First-principles data

* ordered SnS₁.₅Se₀.₅ (Cm), atomically thin sheet, thickness of 2 layers: r2SCAN+rVV10 (remark: doubtful) ionization potential 6.47 eV